First-principles data

We ran r2SCAN+rVV10 on CaIn2Bi (space group No. 119) and found that its colour CIELAB (L*) is 88, its colour CIELAB (a*) is 1, its colour CIELAB (b*) is 3 and its colour CIELAB (C*) is 3. When C12H11BrO4 (space group No. 2) is calculated with r2SCAN+rVV10, the gap slope with pressure is -151 meV/GPa, the calculated gap slope with log volume is 1.89 eV, the calculated least direct gap slope with log volume is 1.89 eV and the hydrostatic bulk modulus is 12.6 GPa. We ran r²SCAN on MoFe3 (space group No. 123) and found that its field gradient Vzz (Mo) is 2.66 ×10²¹ V/m², its field gradient's asymmetry (Mo) is 0.00, its quadrupole coupling size (Mo) is 1.42 MHz and its highest NQR line (Mo) is 0.425 MHz. We ran r2SCAN+rVV10 on Rb2Na2P2Se6 (space group No. 12) and found that its distance to the next valence band is 0.26 eV. When Mn2Al13 (space group No. 2) is calculated with r²SCAN, the elastic constant (C11) is 165 GPa, the elastic constant (C12) is 57.9 GPa, the elastic constant (C13) is 41.4 GPa, the elastic constant (C22) is 171 GPa, the elastic constant (C23) is 40.8 GPa and the elastic constant (C33) is 164 GPa. We ran r2SCAN+rVV10 on LaSnBi3 (space group No. 57) and found that its mean Bader basin volume (La) is 24.2 Å³, its mean Bader basin volume (Sn) is 28.5 Å³ and its mean Bader basin volume (Bi) is 34.8 Å³. When 119Sn Mössbauer spectroscopy of Pr3Au6Sn5 (space group No. 59) is calculated with r²SCAN, the mean isomer shift against CaSnO3 or SnO2 is 1.90 mm/s. When ZnGeAs2 (space group No. 115) is calculated with r²SCAN, the states at the Fermi level per eV per atom of its element (Zn 3d) is 0.003, the states at the Fermi level per eV per atom of its element (Ge 4s) is 0.007, the states at the Fermi level per eV per atom of its element (Ge 4p) is 0.005, the states at the Fermi level per eV per atom of its element (As 4s) is 0.002 and the states at the Fermi level per eV per atom of its element (As 4p) is 0.037.